PtPdSi₂ [Pmn2₁] | GGA-PBEsol | electronic DOS in a window of about ±0.2 eV centered on the Fermi energy: 0.244 states/eV per atom
Zn₅Sn [R32], at 10 gigapascals | LDA | electronic DOS in a window of about ±0.2 eV centered on the Fermi energy: 0.262 states/eV per atom